Simulation summary

We ran rev-vdW-DF2 on *HCHO → *HCO + *H on C6H6*-precovered Mo(110), 1.7 C6H6* nm⁻² (surface cell area 1.75 nm²) and found that its TS C···H distance (bond cleavage) is 1.59 Å, its magnitude of the imaginary vibrational wavenumber at the saddle point, slab kept rigid is 964 1/cm, its net atomic Bader charges summed over the adsorbate in the transition state is -1.18 e and its zero-point energy correction to the forward activation energy is -0.12 eV.